We ran HSE06 on CrGeSe3 in P21/m and found that its calculated band gap is 0.17 eV.
We ran r²SCAN+rVV10 on AgBiIn in F-43m and found that its electrons per atom (filled shells, Ag 4d) is 9.8, its band centre from the Fermi level (filled shells, Ag 4d) is -5.38 eV, its electrons per atom (filled shells, In 5s) is 1.5, its band centre from the Fermi level (filled shells, In 5s) is -5.10 eV, its electrons per atom (filled shells, In 5p) is 1.9 and its electrons per atom (filled shells, Bi 6s) is 1.8.
When Cu3NaTe4Ti in P-43m is calculated with r²SCAN+rVV10, the volume is 26.7 Å³/atom.
When CuS3SnY in Cmcm is calculated with r²SCAN, the calculated band gap is 1.48 eV.
When CsTe4 in P21/c is calculated with r²SCAN+rVV10, the mean Bader basin volume (Cs) is 41.0 Å³ and the mean Bader basin volume (Te) is 40.3 Å³.
When O6PmSbSn in P-31c is calculated with r²SCAN shifted to the HSE06 gap (remark: 4f levels left out), the onset of direct absorption at 1 per μm is 5.30 eV, the calculated onset above band gap is 0.30 eV, the onset of direct absorption at 10 per μm is 5.99 eV, the direct absorption at 589 nm is 0.00 per μm and the efficiency of an ideal solar cell 0.5 μm thick by direct absorption is 0.0 %.
We ran r²SCAN+U on elpasolite Cl6Cs2NaU and found that its site moments (U) is 2.71 μB.
When AgCl6Fr2Mo in Fm-3m is calculated with r²SCAN+U+rVV10, the electrons per atom (filled shells, Ag 4d) is 9.9, the band centre from the valence band top (filled shells, Ag 4d) is -1.66 eV, the electrons per atom (filled shells, Mo 4d) is 4.5, the band centre from the valence band top (filled shells, Mo 4d) is -2.38 eV, the electrons per atom (filled shells, Cl 3p) is 5.6 and the band centre from the valence band top (filled shells, Cl 3p) is -2.08 eV.
We ran r²SCAN+rVV10 on C18H24N4O8S2 in P-1 and found that its electrons per atom (filled shells, C 2p) is 2.8, its band centre from the valence band top (filled shells, C 2p) is -4.73 eV, its electrons per atom (filled shells, H 1s) is 0.6, its band centre from the valence band top (filled shells, H 1s) is -6.12 eV, its electrons per atom (filled shells, O 2p) is 4.9 and its band centre from the valence band top (filled shells, O 2p) is -3.26 eV.
We ran r²SCAN on RbPbNpO6 in Imma and found that its electrons per atom (filled shells, Np 6d) is 1.7, its band centre from the valence band top (filled shells, Np 6d) is -3.28 eV, its electrons per atom (filled shells, Np 5f) is 3.5, its band centre from the valence band top (filled shells, Np 5f) is -2.08 eV, its electrons per atom (filled shells, O 2p) is 4.6 and its band centre from the valence band top (filled shells, O 2p) is -2.03 eV.
We ran r²SCAN+U on Cs2O6PuRb3 in C2/m and found that its electrons per atom (filled shells, Cs 5p) is 5.9, its band centre from the valence band top (filled shells, Cs 5p) is -7.37 eV, its electrons per atom (filled shells, Rb 4p) is 5.9, its band centre from the valence band top (filled shells, Rb 4p) is -10.25 eV, its electrons per atom (filled shells, Pu 6d) is 1.7 and its band centre from the valence band top (filled shells, Pu 6d) is -2.43 eV.
When MgMn3CrO8 in Cm is calculated with r²SCAN+U, the electrons per atom (filled shells, Mn 3d) is 4.8, the band centre from the valence band top (filled shells, Mn 3d) is -4.80 eV, the electrons per atom (filled shells, Cr 3d) is 4.1, the band centre from the valence band top (filled shells, Cr 3d) is -2.82 eV, the electrons per atom (filled shells, O 2p) is 5.0 and the band centre from the valence band top (filled shells, O 2p) is -4.17 eV.
We ran r²SCAN on CuNi2S3 in Fdd2 and found that its resistivity times mean free path along worst axis is 31.7 ×10⁻¹⁶ Ω m² and its spin polarisation of current is 46 %.
We ran r²SCAN on AlFeHfNi in F-43m and found that its sizes of spin moments (with spin-orbit coupling, Fe) is 1.57 μB and its sizes of spin moments (with spin-orbit coupling, Ni) is 0.24 μB.
When Rb4At3Br in Cmmm is calculated with HSE06, the calculated band gap is 3.97 eV.
We ran r²SCAN+rVV10 on Cs6GaBi3 in P21/m and found that its volume is 45.5 Å³/atom.
When Al2Y2Zn in Immm is calculated with r²SCAN, the field gradient Vzz (Al) is -1.66 ×10²¹ V/m², the field gradient's asymmetry (Al) is 0.50, the quadrupole coupling size (Al) is 5.87 MHz and the highest NQR line (Al) is 1.69 MHz.
We ran GW (G0W0 from r²SCAN) on B2Co2O5 in P-1 and found that its calculated least direct gap is 4.02 eV, its calculated band gap with spin-orbit coupling is 3.96 eV, its quasiparticle weight at valence top is 0.69 and its quasiparticle weight at conduction bottom is 0.68.
When Bi2OSr4 in I4mm is calculated with r²SCAN+rVV10, the distance to the next valence band is 0.00 eV.
We ran r²SCAN+U on MnO3V-II and found that its largest spin moment within a sphere is 4.14 μB, its mean spin splitting in the top 1 eV of filled states is 0.012 eV, its mean spin splitting in the bottom 1 eV of empty states is 0.007 eV and its best other order less best altermagnet is 2.4 meV per magnetic atom.
When F5RbRu in C2/c is calculated with r²SCAN, the electron density of states mass is 26 m_e, the effective density of conduction states at 300 K is 3.3e+21 per cm³, the distance to the next conduction band of its spin is 0.31 eV, the hole mass is 9.9 m_e, the hole density of states mass is 17 m_e and the effective density of valence states at 300 K is 1.8e+21 per cm³.
When C7H7CuNO6 in C2/c is calculated with r²SCAN+rVV10, the elastic constant (C11) is 126 GPa, the elastic constant (C12) is 46.4 GPa, the elastic constant (C13) is 11.3 GPa, the elastic constant (C22) is 126 GPa, the elastic constant (C23) is 22.9 GPa and the elastic constant (C33) is 27.5 GPa.
We ran r²SCAN on Al2CoPt9 in P4/mmm and found that its volume is 14.7 Å³/atom.
We ran r²SCAN on Sb2SnZr2 in P4/mbm and found that its calculated band gap with spin-orbit coupling is 0.00 eV.
When SnGe3 in P-4m2 is calculated with r²SCAN, the interband ε2 (3 eV) is 18 and the interband ε2 (5 eV) is 11.
When UBr2F2 in C2/m is calculated with r²SCAN+rVV10, the site moments (U) is 1.73 μB.
When Cr2O5Ti in C2/c is calculated with r²SCAN+U, the elastic constant (C44) is 118 GPa, the elastic constant (C55) is 122 GPa, the elastic constant (C66) is 124 GPa, the elastic constant (C15) is 50.4 GPa, the elastic constant (C25) is -0.8 GPa and the elastic constant (C35) is -24.9 GPa.
When Br4CuTl2 in P4/mmm is calculated with r²SCAN+rVV10, the calculated least direct gap is 0.89 eV and the calculated band gap with spin-orbit coupling is 0.76 eV.
We ran r²SCAN on Nb2WFe5B2 in P4/mbm and found that its states at the Fermi level is 0.49 per eV per atom.
We ran r²SCAN+rVV10 on Cl2CuI2Rb2 in Cmce and found that its hole mass (along b) is 3.3 m_e, its hole mass (along c) is 3.4 m_e and its hole mass (along a) is 7.4 m_e.
When KNaPuCl6 in P-31c is calculated with r²SCAN+U, the sizes of spin moments (with spin-orbit coupling, Pu) is 3.68 μB and the net spin moment (with spin-orbit coupling) is 3.86 μB per formula unit.
When C14H12MnN2O4S in P-1 is calculated with r²SCAN+rVV10, the elastic constant (C24) is 0.7 GPa, the elastic constant (C25) is 0.2 GPa, the elastic constant (C26) is 0.4 GPa, the elastic constant (C34) is 3.4 GPa, the elastic constant (C35) is -1.8 GPa and the elastic constant (C36) is 1.3 GPa.